{"compound": "Co-Pt-Pd compound Co₂PtPd", "space_group": "P4/nmm, No. 129", "method": "PET-OMat-S (machine-learned potential)", "frequency of the lowest Γ-point optical mode (negative values denote imaginary frequencies) [cm^-1]": 55.10}
{"compound": "zirconium tantalum nitride (Zr₄TaN₄)", "space_group": "I4/m, No. 87", "method": "PET-OMAD-S (machine-learned potential)", "frequency of the lowest Γ-point optical mode (negative values denote imaginary frequencies) [cm^-1]": 113.3}
{"compound": "Zn-Ni-Ag-Ga compound Zn₄NiAgGa₂", "space_group": "P4/mmm, No. 123", "method": "SevenNet-l3i5 (machine-learned potential)", "frequency of the lowest Γ-point optical mode (negative values denote imaginary frequencies) [cm^-1]": -54.75}
{"compound": "Fe-Ga compound Fe₇Ga", "space_group": "I4/mmm, No. 139", "method": "PBEsol", "frequency of the lowest Γ-point optical mode (negative values denote imaginary frequencies) [cm^-1]": 152.8}
{"compound": "BePbN2", "space_group": "I-42d", "method": "MACE-MPA-0 (machine-learned potential)", "frequency of the lowest Γ-point optical mode (negative values denote imaginary frequencies) [cm^-1]": 100.2}
{"compound": "Fe-Co-Pt compound Fe₂CoPt₃", "space_group": "Cmmm, No. 65", "method": "PET-OMat-S (machine-learned potential)", "frequency of the lowest Γ-point optical mode (negative values denote imaginary frequencies) [cm^-1]": 74.58}
{"compound": "aluminum diboride", "space_group": "P6/mmm, No. 191", "system": "on the lattice of MgB2", "method": "PBEsol", "frequency of the lowest Γ-point optical mode (negative values denote imaginary frequencies) [cm^-1]": 197.7}
{"compound": "lanthanum tin germanide (La₃Sn₄Ge₂)", "space_group": "C2/m, No. 12", "method": "MACE-MPA-0 (machine-learned potential)", "frequency of the lowest Γ-point optical mode (negative values denote imaginary frequencies) [cm^-1]": 45.67}
{"compound": "zirconium tungsten carbide (Zr₄WC₄)", "space_group": "I4/m, No. 87", "method": "PBEsol", "frequency of the lowest Γ-point optical mode (negative values denote imaginary frequencies) [cm^-1]": 153.1}
{"compound": "La-Tl compound La₄Tl₃", "space_group": "R-3, No. 148", "method": "PET-MAD-S 1.6 (machine-learned potential)", "frequency of the lowest Γ-point optical mode (negative values denote imaginary frequencies) [cm^-1]": 28.51}
{"compound": "In3Al2P5", "space_group": "R3m", "method": "PBEsol", "frequency of the lowest Γ-point optical mode (negative values denote imaginary frequencies) [cm^-1]": 40.84, "strong optical absorption onset E_onset at 10 μm⁻¹ [eV]": 2.405, "reflectivity at 589 nm [%]": 34.14, "refractive index n (λ = 589 nm)": 3.797, "optical extinction coefficient at a wavelength of 589 nm": 0.225, "refractive index n (λ = 193 nm)": 1.141}
{"compound": "LaPd6Bi", "space_group": "P4/mmm", "method": "MACE-MPA-0 (machine-learned potential)", "frequency of the lowest Γ-point optical mode (negative values denote imaginary frequencies) [cm^-1]": 61.90}
{"compound": "lanthanum dititanate", "space_group": "C2/m, No. 12", "method": "MACE-MPA-0 (machine-learned potential)", "frequency of the lowest Γ-point optical mode (negative values denote imaginary frequencies) [cm^-1]": 72.17}
{"compound": "C₂H₅N₇O₄", "space_group": "P2₁/c, No. 14", "system": "at 1 GPa", "method": "HSE06+D3(BJ)", "remark": "doubtful: the cell isn't fully relaxed", "frequency of the lowest Γ-point optical mode (negative values denote imaginary frequencies) [cm^-1]": 44.94}
{"compound": "WRu4", "space_group": "I4/m", "method": "HSE12s", "frequency of the lowest Γ-point optical mode (negative values denote imaginary frequencies) [cm^-1]": 121.1}
{"compound": "scandium silver molybdenum oxide (ScAgMo₂O₈)", "space_group": "P-3m1, No. 164", "method": "PET-MAD-S 1.6+D3(BJ) (machine-learned potential)", "frequency of the lowest Γ-point optical mode (negative values denote imaginary frequencies) [cm^-1]": -47.58}
{"compound": "CoPtPd2Si4", "space_group": "Pm", "method": "MACE-MPA-0 (machine-learned potential)", "frequency of the lowest Γ-point optical mode (negative values denote imaginary frequencies) [cm^-1]": 69.02}
{"compound": "Cu2Ga2SSe3", "space_group": "P1", "method": "PET-OMat-S+D3(BJ) (machine-learned potential)", "frequency of the lowest Γ-point optical mode (negative values denote imaginary frequencies) [cm^-1]": 45.96}
{"compound": "calcium yttrium telluride (Ca₂YTe₃)", "space_group": "P-3m1, No. 164", "method": "HSE06", "frequency of the lowest Γ-point optical mode (negative values denote imaginary frequencies) [cm^-1]": 71.78}
{"compound": "rubidium aluminum fluoride (Rb₃AlF₆)", "space_group": "I4/m, No. 87", "method": "PBEsol", "frequency of the lowest Γ-point optical mode (negative values denote imaginary frequencies) [cm^-1]": 19.26, "average high-frequency dielectric constant": 2.098, "isotropically averaged refractive index n(λ → ∞)": 1.448, "double refraction (ne − no)": 0.009}
{"compound": "Mn2SnAl", "space_group": "P4/mmm", "method": "PBEsol", "frequency of the lowest Γ-point optical mode (negative values denote imaginary frequencies) [cm^-1]": 162.4}
{"compound": "CuNi3S4", "space_group": "P-43m", "method": "PBEsol", "frequency of the lowest Γ-point optical mode (negative values denote imaginary frequencies) [cm^-1]": 109.0}
{"compound": "RbAlP", "space_group": "C2/m", "method": "PET-MAD-S 1.6 (machine-learned potential)", "frequency of the lowest Γ-point optical mode (negative values denote imaginary frequencies) [cm^-1]": 63.85}
{"compound": "BGaN₂", "space_group": "P3m1, No. 156", "method": "PBEsol", "frequency of the lowest Γ-point optical mode (negative values denote imaginary frequencies) [cm^-1]": 260.8, "average high-frequency dielectric constant": 5.460, "isotropically averaged refractive index n(λ → ∞)": 2.337, "double refraction (ne − no)": 0.085}